Computed values

formula & symmetry & case & functional & result & experimental value \\
\hline
RbKHfCl6 & No. 82 & - & PET-OMAD-S+D3(BJ) (machine-learned potential) & Hill shear modulus 7.29 GPa; E_VRH 19.33 GPa; C11 33.64 GPa; C12 7.71 GPa; C13 15.07 GPa; C33 24.07 GPa & - \\
C6H10O6 & No. 5 & at 2 GPa & HSE06+D3 & electron effective mass 6.68 m_0 & - \\
CsZn4P2As & No. 123 & - & PET-OMat-S (machine-learned potential) & mean atomic volume 22.9 Å3/atom & - \\
Pt5Co2Sn & No. 139 & - & WC & density of states within about 0.2 eV of the Fermi energy 0.911 states/eV per atom; spin polarisation of the electronic states near the Fermi level -48.04 %; maximum local spin moment 1.895 μB & - \\
HfSiO4 & Cmmm & - & DD-RSH-CAM & calculated electronic band gap 4.87 eV & HfSiO4 (amorphous): band gap = 6.0 eV \\
W4NiRhAl6 & No. 164 & - & DFT (r2SCAN) & calculated electronic band gap 0.00 eV & - \\
RbFeF6 & R-3m & - & PET-OMat-S (machine-learned potential) & mean atomic volume 16.6 Å3/atom & - \\
Gd2CoAl4Si2 & No. 139 & - & MACE-MPA-0 (machine-learned potential) & lowest optical phonon frequency at Γ (imaginary shown as negative) 81.01 1/cm & - \\